According to transition-state theory on RPBE with r2SCAN+rVV10's prefactor, a single Y adatom on the Au(111) surface (remark: the same calculation in r2SCAN+rVV10 missed its lab check on barriers; the prefactor is assumed, and may be tenfold off; only a scale, as the barrier is under 3 kT) has a rate per path of exchange with a surface atom (250 °C) of 2.3e+11 s⁻¹ and a rate per path of exchange with a surface atom (400 °C) of 3.9e+11 s⁻¹.

At the transition-state theory on PBEsol with r2SCAN+rVV10's prefactor level, one Pt adatom on strained Cu(110) (εxx = εyy = +1.5%) (remark: not checked against measurements; the prefactor is assumed, and may be tenfold off) shows a rate per path of exchange with a surface atom (25 °C) of 1e+06 s⁻¹, a rate per path of exchange with a surface atom (100 °C) of 1.8e+07 s⁻¹, a rate per path of exchange with a surface atom (250 °C) of 4.9e+08 s⁻¹ and a rate per path of exchange with a surface atom (400 °C) of 3.1e+09 s⁻¹.

According to transition-state theory on PBEsol, a lone Ir adatom on 1.5% biaxially compressed Al(111) (remark: not checked against measurements; the prefactor is assumed, and may be tenfold off) has a rate per path of exchange with a surface atom (25 °C) of 2800 s⁻¹, a rate per path of exchange with a surface atom (100 °C) of 260000 s⁻¹, a rate per path of exchange with a surface atom (250 °C) of 5.1e+07 s⁻¹ and a rate per path of exchange with a surface atom (400 °C) of 1e+09 s⁻¹.

According to transition-state theory on PBEsol with r2SCAN+rVV10's prefactor, a single Co adatom on Ta(110) with 0.25 ML Zn substituted into the top layer (remark: not checked against measurements; functionals disagree on its spin; the added element's arrangement is assumed; the prefactor is assumed, and may be tenfold off) has a rate per path of exchange with a surface atom (25 °C) of 2.9 s⁻¹, a rate per path of exchange with a surface atom (100 °C) of 860 s⁻¹, a rate per path of exchange with a surface atom (250 °C) of 560000 s⁻¹ and a rate per path of exchange with a surface atom (400 °C) of 2e+07 s⁻¹.

According to transition-state theory on RPBE with r2SCAN+rVV10's prefactor, a single Sn adatom on Ag(100) (remark: the same calculation in r2SCAN+rVV10 missed its lab check on barriers; the prefactor is assumed, and may be tenfold off) has a rate per path of exchange with a surface atom (25 °C) of 190000 s⁻¹, a rate per path of exchange with a surface atom (100 °C) of 5e+06 s⁻¹, a rate per path of exchange with a surface atom (250 °C) of 2.1e+08 s⁻¹ and a rate per path of exchange with a surface atom (400 °C) of 1.7e+09 s⁻¹.

According to transition-state theory on RPBE with r2SCAN+rVV10's prefactor, a single In adatom on the W(100) surface (remark: the same calculation in r2SCAN+rVV10 missed its lab check on barriers; the prefactor is assumed, and may be tenfold off) has a rate per path of exchange with a surface atom (25 °C) of 1.6e-13 s⁻¹, a rate per path of exchange with a surface atom (100 °C) of 2e-08 s⁻¹, a rate per path of exchange with a surface atom (250 °C) of 0.013 s⁻¹ and a rate per path of exchange with a surface atom (400 °C) of 22 s⁻¹.